Computed values

| Crystal | Space group | Theory | Mean atomic volume [Å³ per atom] |
|---|---|---|---|
| Ta4GaGeC2 | P-6m2, No. 187 | MACE-MPA-0 (machine-learned potential) | 14.3 |
| Nb3Cr | Immm, No. 71 | r2SCAN | 16.4 |